DFT results

interstitial H near a-SiO2 on a-InGaZnO4, model 2, 4.0 Å deep in the amorphous SiO2 measured from interface #2, number of bonds: 1 to O for charge +1 e, 1 to Si for charge -1 e by TASK (remark: one site in one model; shallow levels aren't counted; its depth differs with its charge) => stable charge state q for any E_F in the a-InGaZnO4 gap 1 e
hydrogen interstitial close to the amorphous HfO2/amorphous InGaZnO4 interface, 3.3 Å deep in the amorphous HfO2 measured from interface #2, number of bonds: 1 to O for charge +1 e, 1 to Hf and 1 to In for charge -1 e by DFT-HSE06 (remark: one site in one model; shallow levels aren't counted) => stable charge state q for any E_F in the a-InGaZnO4 gap 1 e
missing O atom with F added, near the boundary of amorphous Al2O3 on amorphous InGaZnO4, 2.5 Å into the a-InGaZnO4 from interface 2 by DFT-HSE06 (remark: one site in one model; shallow levels aren't counted) => stable charge state q for any E_F in the a-InGaZnO4 gap 1 e